Within optB88-vdW, Ag4BrCl3 (space group Pm-3m) is found to have a mixing energy relative to AgCl and AgBr in the Fm-3m structure of 5.750 meV atom⁻¹.